[GFN1-xTB (tight binding)] fluorite-type CoSi2 [Fm-3m], under biaxial strain of -0.5% in the (001) plane: E(ε) − E(0) = 0.261 meV per atom, mean biaxial stress (tension positive) = -0.651 GPa
[r2SCAN] CuAlCl4 [P2/m], uniaxially strained by -1.2% along [100] (remark: doubtful: it includes the strain energy of another functional's geometry): E(ε) − E(0) = 1.599 meV per atom
[PBE] hcp Fe [P6_3/mmc], uniaxially strained by +1.5% along [11-20] (remark: doubtful): lowest zone-centre optic mode frequency (negative when imaginary) = 231.8 cm-1
[PBEsol] BaSrZr2O6 [Amm2] (remark: doubtful): mh* (harmonic average over directions) = 1.296 mₑ